Simulation summary

Within r2SCAN+U, LiCeSnBr6 [P-31c, no. 163] is found to have a volume per atom of 32.5 Å3/atom.